TiMoTe4 (Pmmn)
functional: rVV10
B0: 38 GPa

Al1 Bi2 In3 Sb2 (Fmm2, #42)
functional: PET-OMat-S (machine-learned potential)
B0: 35 GPa